{"compound": "BaFe2Nb2O9", "space_group": "Fmm2", "method": "r2SCAN+U shifted to the HSE06 gap", "refractive index at 589 nm (along a)": 2.25, "refractive index at 589 nm (along b)": 2.33, "refractive index at 589 nm (along c)": 2.23}
{"compound": "KBaVS4", "space_group": "P21/m", "method": "r2SCAN+rVV10 shifted to the HSE06 gap", "refractive index at 589 nm (at 32° from c)": 2.44, "refractive index at 589 nm (at 14° from a)": 2.58, "refractive index at 589 nm (along b)": 2.61}